Within HISS, a sheet of Hf3TiS8 (on the lattice of Hf3TiSe8) is found to have a theoretical energy band gap of 2.27 eV.
Within HSE06@PBE, Al2LuLaO6 (No. 155) is found to have a theoretical energy band gap of 7.10 eV.
Within r²SCAN, SbGa3S4Te2 (No. 8) is found to have a ΔEf of -0.49 eV per atom.
CrRaS2 (No. 129) (AFM, alternating (100) planes) was studied in PBEsol, where its magnetic moment equals 0.00 μB per atom.
Within TPSS, O (I4/mmm) (at 4 GPa) is found to have a density of states within about 0.2 eV of the Fermi energy of 0.362 states/eV per atom and a Fermi velocity averaged over the Fermi surface of 5.903 10⁵ m/s.
Within HSE06, vanadium(IV) sulfide (No. 205) (moments at tetrahedral angles) is found to have a theoretical minimum direct energy gap of 1.944 eV, a maximum local spin moment of 2.453 μB and an energy with respect to the calculation started from parallel spins of 82.64 meV per V atom.
Within PBEsol, a 2D sheet of Ge2SeTe (+3% uniaxial strain along the shortest lattice vector, other dimensions fixed) (remark: doubtful) is found to have a VBM depth below vacuum of 4.52 eV.
A 2D sheet of ScGeBiTe4 (isotropic in-plane strain of +0.5%) was studied in mTASK (remark: doubtful), where its EA equals 4.77 eV.